Calculated properties

DFT-r2SCAN run on Y₂Zn₃ (Cmmm) finished: bulk modulus = 64 GPa